Calculations on Bi4TeSe5 (R3m) with PBE+D3(BJ) (remark: doubtful: the cell and its end members may not have kept one structure) yield a mixing energy relative to Bi2Te3 and Bi2Se3 in the R-3m structure of -2.369 meV per atom.

With PET-MAD-S 1.6+D3(BJ) (machine-learned potential), we obtain for Bi4Te5Se (R3m) (remark: doubtful: the cell and its end members may not have kept one structure) a mixing energy relative to Bi2Te3 and Bi2Se3 in the R-3m structure of 8.753 meV per atom.